Simulation summary

formula	case	theory	remark	no. of broken back bonds (whole cell)
Ru(10-10) slab, initially bare, with F surface coverage of 2.2 atoms per square nanometre	cell area 0.92 nm²	r2SCAN+rVV10	not fully relaxed; r2SCAN+rVV10's magnetism here may be an artefact	0